Simulation summary

HLE17 run on MgSnSe2 [P-3m1], fixed MgGeSe2 cell finished: calculated E_g = 0.79 eV